We ran PBEsol on Sb at the Te position (Sb<sub>Te</sub>) in Mg<sub>3</sub>Se<sub>2</sub>Te in Cc (1 in 8) and found that its total spin magnetic moment of the cell is 1 μB and its largest local spin magnetic moment μ<sub>spin</sub> is 0.314 μB. When gamma-Ge3N4 in Fd-3m is calculated with LDA, the calculated largest gap near E<sub>F</sub> is 2.069 eV and the calculated energy gap between occupied and unoccupied states is 2.069 eV. We ran r2SCAN+rVV10 on a neutral P-site vacancy (V<sub>P</sub>) (site 1 of 4) in PbP<sub>2</sub>O<sub>6</sub> in P2<sub>1</sub>/c (72-atom cell, from the pure elements) and found that its E<sub>form</sub> is 10.93 eV. When BaLaAu<sub>2</sub>Sn<sub>2</sub> in P-3m1 is calculated with PET-OMat-S (machine-learned potential) (remark: without LO-TO splitting), the highest Γ-point phonon frequency is 146 cm^-1. We ran HSE12 on the Ti<sub>2</sub>Ni<sub>2</sub>CuAl<sub>5</sub> (100) surface in P4/mbm (8.7 Å film) and found that its calculated energy gap is 0.00 eV. When NiAu<sub>6</sub>Cu<sub>5</sub> in Immm is calculated with HSE03, the calculated energy gap is 0.00 eV. We ran vdW-DF-cx on a neutral C interstitial in Nb4Rh in R-3m (35-atom cell) and found that its D(E) averaged from about 0.4 eV below to about 0.4 eV above E<sub>F</sub> is 0.908 states/eV per atom. We ran HSE06 on Ge at the Al position (Ge<sub>Al</sub>) (next to 4 As) in GaAl<sub>3</sub>P<sub>2</sub>As<sub>2</sub> in P-4m2 (1 in 12) and found that its calculated largest gap near E<sub>F</sub> is 1.471 eV and its calculated energy gap between occupied and unoccupied states is 0.000 eV. We ran r²SCAN on NbRh<sub>5</sub>Si in P4/mmm and found that its D(E) averaged from about 0.4 eV below to about 0.4 eV above E<sub>F</sub> is 0.677 states/eV per atom. We ran PET-MAD-S 1.6 (machine-learned potential) on Ba<sub>2</sub>Pd<sub>6</sub>SiAs in R-3m and found that its mean atomic volume is 21.4 Å³/atom. When the Cu<sub>2</sub>SiSe<sub>3</sub> (100) surface in Cmc2<sub>1</sub> (5.7 Å film) is calculated with r²SCAN, the conduction band minimum below the vacuum level is 3.82 eV. When Ti at the In position (Ti<sub>In</sub>) in InSbF<sub>6</sub> in C2/m (1 in 4) is calculated with r²SCAN, the average bond length at the dopant site (6 nearest neighbors) is 1.976 angstrom. When a neutral Sn-site vacancy (V<sub>Sn</sub>) in SnCo<sub>3</sub>Ge<sub>2</sub> in P6/mmm (36-atom cell, from the pure elements) is calculated with r²SCAN, the E<sub>form</sub> is 2.84 eV. When the Rb<sub>4</sub>SSe (11-20) surface in R-3m (8.3 Å film) is calculated with r²SCAN, the VBM depth below vacuum is 3.46 eV. When ScHfIrCu in F-43m is calculated with vdW-DF-cx (remark: doubtful: it includes the strain energy of another functional's geometry), the formation energy from the elements is -0.65 eV per atom. We ran PBEsol on hcp Ru in P63/mmc (under +1.6% of biaxial strain in the (0001) plane) and found that its unit cell dimension a is 2.732 angstrom and its length of lattice vector c is 4.209 angstrom. In experiments on unstrained Ru (hcp, P63/mmc), a = 2.71 Å. When Pd at the Ir position (Pd<sub>Ir</sub>) (13-fold site) in Ti<sub>2</sub>Ir<sub>6</sub>B in P4/mmm (1 in 24) is calculated with r²SCAN, the unit cell dimension a is 3.998 angstrom, the length of lattice vector c is 7.792 angstrom, the mean separation between the doped site and its nearest neighbour (NN) is 2.019 angstrom and the per-atom volume change ΔV/V<sub>0</sub> is 0.194 %. We ran r²SCAN on KRuO<sub>3</sub> in R-3m and found that its formation energy from the elements is -1.34 eV per atom. We ran HSE06 on Zn at the As position (Zn<sub>As</sub>) in trisilver arsenate in P-43n (1 in 4) and found that its D(E) averaged from about 0.4 eV below to about 0.4 eV above E<sub>F</sub> is 0.353 states/eV per atom. When a neutral Te-on-As antisite defect (Te<sub>As</sub>) in Sc<sub>8</sub>As<sub>3</sub>Te<sub>4</sub>S in R-3m (32-atom cell, from the pure elements) is calculated with r²SCAN, the E<sub>form</sub> is 1.00 eV. We ran TASK on Pb substituting for In (next to 1 As and 3 P) in In2GaP2As in Cm (1 in 12) (remark: doubtful) and found that its total spin magnetic moment of the cell is 0.248 μB and its largest local spin magnetic moment μ<sub>spin</sub> is 0.030 μB. We ran r²SCAN on Sb substituting for Se (next to 3 Cd and 1 Zn) in Cd2HgZn2Se5 in R3m (1 in 20) (remark: doubtful: the moment doesn't fit the electron count, so bands are partly filled on this k-mesh) and found that its total spin magnetic moment of the cell is 0.778 μB and its largest local spin magnetic moment μ<sub>spin</sub> is 0.206 μB. When Nb substituting for Ti in 1T-TiTe2 in P-3m1 (1 in 9) is calculated with LDA, the D(E) averaged from about 0.4 eV below to about 0.4 eV above E<sub>F</sub> is 0.567 states/eV per atom. When Mg2La3Au3Sn in Amm2 is calculated with PBEsol (remark: without LO-TO splitting), the highest Γ-point phonon frequency is 251 cm^-1.